DFT results

At the HSE06 level, Br3SbSr3 (Pm-3m, No. 221) shows a lattice constant a of 6.441 Å, a density of 3.880 g/cm³ and a mean distance to the nearest neighbour of 3.220 Å.
According to r2SCAN, Al3Bi3Cd2Te3Zn (Cm, No. 8) has a lattice constant a of 7.804 Å, a lattice constant b of 13.53 Å, a lattice constant c of 7.827 Å, a density of 5.885 g/cm³, a mean distance to the nearest neighbour of 2.717 Å and a β of the conventional cell of 109.4 °.
At the r2SCAN level, Al3CuIrMo3 (P3m1, No. 156) shows a lattice constant a of 4.262 Å, a lattice constant c of 7.942 Å, a density of 8.302 g/cm³ and a mean distance to the nearest neighbour of 2.576 Å.
According to r2SCAN, LaFeSi2 (C2/m) has a lattice constant a of 6.798 Å, a lattice constant b of 3.926 Å, a lattice constant c of 5.871 Å, a density of 5.765 g/cm³, a mean distance to the nearest neighbour of 2.532 Å and a mean distance from La to its 20 nearest neighbours of 3.500 Å.